DFT results

pristine (-111) facet of m-ZrO2, surface Zr atom (bonded to 7 O, and to F of the adsorbate; 1.4 Å below the adsorbate-free surface's top heavy atom) beside reacted hexafluorobutadiene (split into C4F4 (on O and Zr) and 2 × F (on Zr)), coverage 0.75 per nm² | r2SCAN ΔSCF on r2SCAN+rVV10 geometries (remark: its lab check passed, but had no case like this; its calibration, in a metal, may not carry over; other products may be lower; less sure for a transition metal in a compound) | Zr 3d5/2 core-level binding energy (CLBE, from the surface's pre-adsorption vacuum level, aligned to one measured peak) 186.59 eV